Computed values

Ge$_{4}$Se$_{3}$S (P$\bar{1}$, No. 2), C-for-Ge substitution ($\mathrm{C_{Ge}}$), ordered alloy, Wyckoff position 2i, coordinated by 3 Se at an average distance of 2.55 Å by r²SCAN+rVV10 with HSE06 band edges (remark: such peaks were too low in GaN) -> peak photon energy emitted if electron capture by the +1 charge state is radiative 0.48 eV
amorphous Ta$_{2}$O$_{5}$ surface with an OH density of 4.7 nm⁻², reaction C3H9OSi* + H2O → C3H10OSi + OH* at a full inhibitor layer of (dimethylamino)trimethylsilane (bound by SiMe3(NMe2) + H* → SiC3H9* + C2H7N; 3.9 per nm²), surface cell area 1.27 nm², p = 10 Pa by transition-state theory on ωB97M-V//r²SCAN+rVV10 (remark: r2SCAN+rVV10 missed its lab check on layers' densities and losses; one patch of a glass that a learned potential made; the loss may only thin the layer; the slab has a lower form) -> log10 of the net turnover frequency in s⁻¹ at 150 °C, neglecting competing reactions -1.7, log10 of the net turnover frequency in s⁻¹ at 250 °C, neglecting competing reactions -1.1, log10 of the net turnover frequency in s⁻¹ at 350 °C, neglecting competing reactions -0.6, log10 of the net turnover frequency in s⁻¹ at 450 °C, neglecting competing reactions -0.3
vapor-phase elimination of atomic I from InHI$_{2}$ to give InHI by B2GP-PLYP-D3(BJ)//ωB97X-D3(BJ) (remark: not checked against measurements) -> bond cleavage energy at 0 K 2.82 eV
HfZrO$_{4}$ (Pc, No. 7), La-for-Zr substitution ($\mathrm{La_{Zr}}$), polar orthorhombic phase, Hf and Zr in alternate (001) planes, charge 0, spin 1/2, about C1 symmetry, nucleus: Hf with 7 O at 2.01 to 2.34 Å, 2.08 Å from the atom with the most spin by DD-PBE0 on HSE06 geometries (remark: a lower, rearranged state exists; the isotropic part lacks core polarization) -> isotropic component of the ¹⁷⁷Hf hyperfine tensor -23.2 MHz, ¹⁷⁷Hf dipolar HFC A$_{dip}$ (A∥ = A$_{iso}$ + 2A_dip) -0.97 MHz